DFT results

interstitial oxygen close to the interface of a-HfO₂ on 1L MoS₂, 0.4 Å into the monolayer MoS2 from interface 1, bonded to 3 Hf at charge +1, bonded to 3 Hf at charge -2 by HSE06+D3(BJ) (remark: one site in one model; one charge is only metastable; the glass itself may hold the carrier; includes a wider rearrangement of the stack; the defect moves or rebonds away from this site; not converged with the cell's size; its depth differs with its charge; this method missed its lab check) → transition level above valence band of monolayer MoS2 (+1/0) -0.60 eV, transition level below conduction band of monolayer MoS2 (+1/0) 2.72 eV, transition level above valence band of amorphous HfO2 (+1/0) 0.23 eV, transition level below conduction band of amorphous HfO2 (+1/0) 5.32 eV
vacant O site near the amorphous SiO₂/monolayer MoS₂ interface, d = 4.1 Å from interface 1 into a-SiO₂, local coordination 2 × Si by r²SCAN+rVV10 (remark: one site in one model; one charge is only metastable; the same calculation in HSE06 missed its lab check) → transition level above valence band of monolayer MoS2 (+1/0) -2.00 eV